monoclinic Bi$_{2}$ZnF$_{8}$ (C2/m), substitutional Cl impurity at the F site ($\mathrm{Cl_{F}}$) (next to 1 Bi and 1 Zn), 1/32 substitution; r²SCAN (remark: doubtful: the cell isn't fully relaxed); calculated maximum bandgap in the neighbourhood of the Fermi energy: 5.024 eV; calculated occupied-unoccupied gap: 5.024 eV
hexagonal Al$_{6}$Ag$_{3}$CuSc$_{2}$ (P$\bar{6}$m2); PET-OMAD-S (machine-learned potential); heat of formation: -0.26 eV/atom
rhombohedral VHfCr$_{2}$N$_{4}$ (R3m); PBEsol (remark: doubtful); lowest optical phonon frequency at Γ (imaginary shown as negative): 104.8 cm^-1
hexagonal Zr$_{2}$HfN$_{3}$ (P$\bar{6}$m2), neutral Zr on the Hf site ($\mathrm{Zr_{Hf}}$), supercell size: 48 atoms; HISS; DOS within ~0.4 eV of E$_{F}$: 0.180 states/eV per atom
hexagonal Ti$_{5}$Mg (P$\bar{6}$m2), neutral Ti vacancy ($\mathrm{V_{Ti}}$) (site 3 of 3), supercell size: 24 atoms; PBEsol; DOS within ~0.4 eV of E$_{F}$: 1.266 states/eV per atom
tetragonal ordered Cd$_{0.25}$Zn$_{0.75}$O (I$\bar{4}$2m); PBEsol; average volume per atom: 12.7 Å3/atom
In$_{2}$ZnBa$_{5}$, film, in (010) orientation,, approximately 7 Å thick, indexed in the ordered unit cell, with Sr on the outermost Ba sites; PBEsol; work function: 2.54 eV
monoclinic InPdCa$_{4}$ (C2/c), (001) surface, film 11.2 angstroms in thickness; r²SCAN; average nearest-neighbor distance ⟨d$_{NN}$⟩: 2.980 Å; slab thickness between the outermost nuclei: 10.61 Å; shortest interatomic distance: 2.794 Å